Simulation summary

When a neutral yttrium monovacancy (6-fold site) in Y2SSe2 [No. 187] (-1% biaxial strain in the (0001) plane of the ordered structure, 35-atom supercell) is calculated with PBEsol, the average nearest-neighbor outward relaxation at the defect site is 0.536 Å and the greatest distance moved by any host atom is 0.601 Å. When titanium on the tantalum site (site 2 of 4) in VTa2N3 [No. 143] (with 8.33% titanium) is calculated with LDA, the DOS within ~0.4 eV of E_F is 0.177 states/eV per atom. We ran r²SCAN+rVV10 on ZnMgGa2Al2O8 [No. 44] (remark: doubtful) and found that its hole effective mass (harmonic mean over directions) is 2.218 m_e. We ran r2SCAN on NbMnLiO4 [No. 95] (remark: doubtful: it includes the strain energy of another functional's geometry) and found that its ΔH_f is -2.48 eV atom⁻¹. We ran PBEsol on a neutral silver monovacancy in In2AgCuS4 [No. 115] (32-atom supercell) and found that its average nearest-neighbor outward relaxation at the defect site is -0.161 Å and its greatest distance moved by any host atom is 0.166 Å. We ran PBE on NiCoSi4 [No. 166] (remark: doubtful: it includes the strain energy of another functional's geometry) and found that its ΔH_f is -0.38 eV atom⁻¹. When a (10-10)-oriented film of nickel(II) telluride (NiTe) (approx. thickness 10 Å, S instead of the outermost Te) is calculated with PBE, the DOS within ~0.2 eV of E_F is 0.728 states/eV per atom. When AsTe [No. 194] is calculated with PBEsol, the DOS within ~0.4 eV of E_F is 0.526 states/eV per atom.